First-principles data

Crystal; Space group; Theory; Lead of parallel spins over the best other order [meV per magnetic atom]
tetragonal Nb2ScO6; No. 136; r²SCAN+rVV10; -12